Compound  Symmetry  System  Theory  Result
SnSSe  P3m1  Cl substituting for Se (site 2 of 3), 1 in 12  r²SCAN+D3(BJ)  unit-cell parameter a 3.745 Å; unit cell dimension c 18.30 Å; doped-site bond distance d_avg, averaged over the 3 nearest neighbours 2.764 Å; relative variation of the volume per atom 0.032 %
Ge5SiN8  F-43m  -  DFT (PBEsol)  unit-cell parameter a 8.153 Å
W3MoS7Se  P3m1  -  r²SCAN+D3(BJ)  unit-cell parameter a 3.184 Å; unit cell dimension c 24.94 Å
BaAlSi  P-6m2  Ga_Si, dopant: Ga, 12.5%  DFT (r2SCAN)  unit-cell parameter a 4.326 Å; unit cell dimension c 5.202 Å; doped-site bond distance d_avg, averaged over the 3 nearest neighbours 2.495 Å; relative variation of the volume per atom 0.932 %